Simulation summary

- TeS [#186]: RPA@r2SCAN (remark: doubtful: it includes the strain energy of another functional's geometry) energy difference ΔE with respect to the P1 phase 520.4 meV atom⁻¹